First-principles data

Crystal; Space group; Method; Remark; Formation energy [eV/atom]
layered perovskite NiK2F4; -; DFT-LDA; -; -2.67
In2TeS; R-3m; DFT (PBEsol); -; -0.34
TiTaSeTe3; P3m1; DFT-LDA; doubtful: it includes the strain energy of another functional's geometry; -0.56
GaIn2P2As; P3m1; MACE-MPA-0 (machine-learned potential); -; -0.28